cubic Cu3Ni (No. 221) was studied in r²SCAN, where its mean Ni on-site force constant equals 137 N/m and its mean Cu on-site force constant equals 135 N/m. Within r²SCAN, cubic Ga5Rb8H15 (No. 203) is found to have a mean Rb on-site force constant of 24 N/m, a mean Ga on-site force constant of 201 N/m and a mean H on-site force constant of 57 N/m. monoclinic SrGeSe2 (No. 15) was studied in r2SCAN+rVV10, where its mean Sr on-site force constant equals 78 N/m, its mean Ge on-site force constant equals 74 N/m and its mean Se on-site force constant equals 80 N/m. Within r²SCAN, Ba3Sr9Al4O16F4 (P422) is found to have a mean Ba on-site force constant of 106 N/m, a mean Sr on-site force constant of 131 N/m, a mean Al on-site force constant of 446 N/m, a mean O on-site force constant of 173 N/m and a mean F on-site force constant of 76 N/m. orthorhombic AgCaAsO4 (No. 63) was studied in r²SCAN, where its mean Ag on-site force constant equals 61 N/m, its mean Ca on-site force constant equals 126 N/m, its mean As on-site force constant equals 760 N/m and its mean O on-site force constant equals 241 N/m. chalcopyrite SnZnN2 was studied in r²SCAN, where its mean Zn on-site force constant equals 145 N/m, its mean Sn on-site force constant equals 360 N/m and its mean N on-site force constant equals 247 N/m. Within r²SCAN, tetragonal PbTeO3 (No. 76) is found to have a mean Pb on-site force constant of 104 N/m, a mean Te on-site force constant of 483 N/m and a mean O on-site force constant of 177 N/m. WRu3 (Pmmn) was studied in r²SCAN, where its mean W on-site force constant equals 188 N/m and its mean Ru on-site force constant equals 217 N/m.